At the r2SCAN+rVV10 level, Cd14SnTe16 (cadmium tin telluride) (I-42m, tetragonal) shows a ρ of 5.75 g/cm3, an energy above the lowest-energy combination of other phases of 33 meV/atom and a cohesive energy per atom of 2.46 eV/atom.

According to r2SCAN+rVV10, ZnGa2SnN4 (zinc gallium tin nitride) (Pmn2_1, orthorhombic) has a compression modulus of 177 GPa.

According to r2SCAN, InReN2 (indium rhenium nitride) (Imma, orthorhombic) has a volume per atom of 19.4 Å^3/atom.

According to RPBE against the same mixture relaxed again, PbHfO3 (Pbam) (compare: mixture) has a RPBE formation energy with respect to the mixture of competing phases of 21 meV/atom.